DFT results

Al₄CoO₈Zn (F4̄3m) | r2SCAN+U | electron DOS effective mass 1.4 m_e | effective density of states in the conduction band at 300 K 4.1e+19 cm^-3 | energy of the next same-spin conduction band above the lowest conduction band 0.09 eV | valence-band hole effective mass 7.3 m_e | valence band DOS mass 6.7 m_e | 300 K effective density of valence-band states NV 4.3e+20 cm^-3
AuCa₈Ir₂ (Cm) | DFT-r2SCAN | DOS(EF) 0.43 per eV per atom
CGa₄N₃Zr₈ (P3̄m1) | DFT-r2SCAN | unscreened free-carrier plasma energy ħω_p 3.27 eV | smallest principal Drude plasma energy ħω_p 2.59 eV | position of the lowest plasmon resonance 15.33 eV | solar absorptivity of the opaque material 45 % | visible light transmission (VLT) through a 10 nm film 20 % | width of the hyperbolic region 0.00 eV
Cd4Te3Se (R3m) | r2SCAN+rVV10 | avg. Bader charge (Cd) 0.66 e | avg. Bader charge (Te) -0.60 e | avg. Bader charge (Se) -0.82 e